TaTiMoAl8Ni (space group No. 156) by N12-SX (remark: doubtful: it includes the strain energy of another functional's geometry) => mixing energy relative to Ta2MoAl8Ni and Ti2MoAl8Ni in the P3m1 structure -7.009 meV atom⁻¹